Compound  Symmetry  Case  Functional  Remark  Result
zincblende AlAs  -  phosphorus-on-aluminum substitution (P(Al)), uncharged  HSE06  from a small supercell, whose images affect the defect strongly  distance from P to As (the 4 nearest As) 2.51 Å
cubic BAs  No. 216  interstitial phosphorus atom (P(i)), in the q = -1 charge state  HSE06  from a small supercell, whose images affect the defect strongly  distance from P to As (the 2nd nearest As) 2.59 Å; stretching force constant between P and As (the 2nd nearest As) 3.8 eV/Å²; distance from P to As (the 3rd nearest As) 2.65 Å; stretching force constant between P and As (the 3rd nearest As) 4.0 eV/Å²
cubic InAs  No. 216  phosphorus-on-indium substitution (P(In)), in the q = +2 charge state  r²SCAN  -  distance from P to As (the 4 nearest As) 2.39 Å